Simulation summary

β-silicon nitride, complex of H in an interstitial position and a Si antisite on the N site, at the N site with 3 Si neighbors (average distance 1.74 Å), spin moment 1 μB in the +1 charge state and 0 μB in the 0 charge state by HSE06 + one-dimensional multiphonon theory (remark: one charge is never the lowest (negative U); from an extrapolated curve; such values missed their lab check badly, and real capture can be far faster) → direct MPE hole capture cross section at room temperature (initial charge 0) 9.5e-16 cm², direct MPE hole capture cross section at 150 K (initial charge 0) 1.3e-15 cm², direct MPE hole capture cross section at 450 K (initial charge 0) 7.8e-16 cm², nonradiative hole capture coefficient at room temperature, direct multiphonon emission, for a centre initially in charge state 0 1.1e-08 cm³/s, activation energy of the hole capture cross section near 300 K for charge state 0 -0.01 eV
Ru(dmbd)(CO)3* → Ru(CH3C(CH)C(CH2)CH3)(CO)3* + H* on Ru(0001) at 3.8 CO per nm² precoverage, 1.59 nm² cell, dmbd: 2,3-dimethylbutadiene by rev-vdW-DF2 (remark: this method missed its lab check on clean surfaces' barriers) → energy of the activated complex relative to the reactant in the gas phase -3.54 eV
amorphous indium-gallium oxide (1:5 In:Ga), 13 non-hydroxyl O atoms (those within 4 Å of the defect) at interstitial H (charge -1; as a hydroxyl; nearest metals Ga at 2.4 Å, Ga at 2.7 Å, In at 2.7 Å, Ga at 2.8 Å and In at 3.2 Å) by r²SCAN (remark: not checked against measurements; a learned potential made the glass; it may ionize in a larger cell; metals trap two of the electrons, and in HSE06 such forms are almost never as stable as charge +1; without the cell's charged background, about 0.2 eV higher per unit of positive charge) → mean initial-state O 1s core-level shift (CLS) in binding energy vs. the same atoms without the defect -0.18 eV
InGaZnO4 in the amorphous state, O atom (neighbours In at 2.06 Å (which has 4 O), In at 2.07 Å (4 O), In at 2.17 Å (6 O); 2.48 Å from the defect) at an O vacancy (charge +2; the missing O was bonded to 3 In; nearest metals In at 2.1 Å, In at 2.2 Å, In at 2.4 Å, Ga at 3.2 Å and In at 3.3 Å) by LAK ΔSCF on r2SCAN geometries (remark: not checked against measurements; a learned potential made the glass; without the cell's charged background, about 0.2 eV higher per unit of positive charge) → O 1s binding energy relative to the average for oxygen in the defect-free film 0.24 eV